Tl3Pb2PaS6 [C2/m] | r2SCAN+rVV10 | mean atomic volume: 27.5 Å³ per atom